{"compound": "normal spinel magnesium aluminate", "system": "substitutional Sc impurity at the Mg site", "method": "HSE06 hybrid DFT", "shortest Sc–O separation, defect charge +1 [Å]": 1.95, "Sc displacement from the ideal lattice site, charge state +1 [Å]": 0.00, "shortest Sc–O separation, defect charge 0 [Å]": 2.05, "Sc displacement from the ideal lattice site, charge state 0 [Å]": 0.01}